| Crystal | Space group | System | Theory | Magnetic moment per atom [Bohr magnetons per atom] |
|---|---|---|---|---|
| AlNiP | P63/mmc | same cell size and shape as MgNiP | PBEsol | 0.0 |